## Mn2CoB2 (P4/mbm)
DFT-r2SCAN results
bulk modulus: 222 GPa

## Mg7Ga (P-6m2, hexagonal)
DFT-r2SCAN results
bulk modulus: 43 GPa

## SrPdIn3 (Pnma, orthorhombic)
DFT-r2SCAN results
bulk modulus: 58 GPa

## Ca3PCl3 (Pm-3m, cubic)
r²SCAN+rVV10 results
bulk modulus: 46 GPa

## Al2VO5 (C2/c)
r²SCAN+U results
bulk modulus: 127 GPa

## Mg3IrO6 (R3, rhombohedral)
DFT-r2SCAN results
bulk modulus: 157 GPa

## Li2SrSnTe4 (I-42m, tetragonal)
r²SCAN+rVV10 results
bulk modulus: 28 GPa

## Ba3Ga2O5F2 (I4/mmm, tetragonal)
DFT-r2SCAN results
bulk modulus: 104 GPa

## elpasolite Cs2KScCl6
DFT-r2SCAN results
bulk modulus: 20 GPa

## Ba2V3O9 (P21)
DFT-r2SCAN results
bulk modulus: 54 GPa

## BeCdSi2P4 (I-42m)
DFT-r2SCAN results
bulk modulus: 91 GPa

## GdPdZn (P-62m, hexagonal)
DFT-r2SCAN results
bulk modulus: 93 GPa

## Zr7Ni3 (P63mc, hexagonal)
DFT-r2SCAN results
bulk modulus: 109 GPa

## TiTa2C2 (C2/c)
DFT-r2SCAN results
bulk modulus: 233 GPa

## AgAl4 (R-3m, rhombohedral)
DFT-r2SCAN results
bulk modulus: 98 GPa

## Ba3Sb2O (Pbam, orthorhombic)
DFT-r2SCAN results
bulk modulus: 33 GPa